Simulation summary

According to TASK, interstitial carbon near the interface between nitrided SiO2 and 4H-SiC(11-20) (depth 0.9 Å on the 4H-SiC side of interface 2, 1-C/2-Si bonded at q = +2, 4-fold Si bonded at q = -2) (remark: one site in one model; the defect moves or rebonds away from this site; its depth differs with its charge; the same calculation in HSE06 missed its lab check) has a Hubbard U of the defect level, U_eff, with q = +1 as the middle charge state of 1.37 eV.
According to hybrid DFT (HSE06), oxygen vacancy near the SiO2/Si(110) interface (4.3 Å from interface 1 in a-SiO2, coordinated by 2 Si) (remark: one site in one model; this method missed its lab check) has a Hubbard U of the defect level, U_eff, with q = +1 as the middle charge state of -2.09 eV.
At the DFT (r2SCAN) level, Zn on Si's site near the interface of amorphous SiO2 on amorphous InGaZnO4 (1.1 Å into the amorphous SiO2 from interface 1, at a site bonded to 4 O) (remark: one site in one model; includes a wider rearrangement of the stack; involves a charge at which the stack's own anions bond to each other; not converged with the cell's size; the same calculation in HSE06 missed its lab check) shows a Hubbard U of the defect level, U_eff, with q = 0 as the middle charge state of 0.08 eV and a Hubbard U of the defect level, U_eff, with q = -1 as the middle charge state of 0.49 eV.